Computed values

compound & symmetry & case & functional & result \\
\hline
ordered Sn0.5Ge3.5C & I-4m2 & +1% (100) biaxial strain & DFT (PBEsol) & lowest zone-centre optic mode frequency (negative when imaginary) 32.06 1/cm \\
CsRbHOCl & P1 & +1.5% biaxial strain in the (001) plane & r2SCAN meta-GGA & lowest zone-centre optic mode frequency (negative when imaginary) 30.86 1/cm \\
Ta2PdSi2 (tantalum palladium silicide) & Immm & cell parameters taken from Zr2PdSi2 & DFT (PBEsol) & lowest zone-centre optic mode frequency (negative when imaginary) 42.46 1/cm \\
RbK3Na4S4 (rubidium potassium sodium sulfide) & I4mm & - & r2SCAN meta-GGA & lowest zone-centre optic mode frequency (negative when imaginary) 71.69 1/cm; average high-frequency dielectric constant 3.259; mean long-wavelength refractive index 1.805; signed birefringence (nε − nω) 0.007 \\